First-principles data

- La2Ta2O5Se2 [No. 139], (101) slab, film 12.0 angstroms in thickness: r²SCAN average nearest-neighbor distance 2.212 Å, film thickness t from the outermost nuclear positions 10.93 Å, shortest interatomic contact 1.882 Å